Computed values

formula & theory & result \\
\hline
surface reaction CH3C(O)O* + O* ⟶ CH2C(O)O* + OH* on the Ru(10-11) slab & rev-vdW-DF2 & transition-state C–H bond length for the bond being broken 1.49 Å; length of the forming H-O bond in the transition state 1.17 Å; TS imaginary mode frequency with a frozen slab (absolute value) 1127 cm⁻¹; net charge on the adsorbate at the saddle point (Bader partitioning) -1.48 e; ΔZPE‡ (forward) -0.16 eV \\
*CCHCHCHC → *CCHCHCC + *H over Rh(211) & rev-vdW-DF2 & transition-state C–H bond length for the bond being broken 1.72 Å; TS imaginary mode frequency with a frozen slab (absolute value) 825 cm⁻¹; net charge on the adsorbate at the saddle point (Bader partitioning) -0.79 e; ΔZPE‡ (forward) -0.17 eV \\
reaction Mo((CH3)3CN)* + O* → Mo(CH3C(CH2)(CH3)N)* + OH* on Mo(321) & rev-vdW-DF2 & transition-state C–H bond length for the bond being broken 1.48 Å; length of the forming H-O bond in the transition state 1.26 Å; TS imaginary mode frequency with a frozen slab (absolute value) 1445 cm⁻¹; net charge on the adsorbate at the saddle point (Bader partitioning) -1.72 e; ΔZPE‡ (forward) -0.17 eV \\
*Ir(CH2CHCHCH2) → *Ir(CH2CHCCH2) + *H over Ir(111) & rev-vdW-DF2 & transition-state C–H bond length for the bond being broken 1.45 Å; TS imaginary mode frequency with a frozen slab (absolute value) 570 cm⁻¹; net charge on the adsorbate at the saddle point (Bader partitioning) -0.12 e; ΔZPE‡ (forward) -0.17 eV \\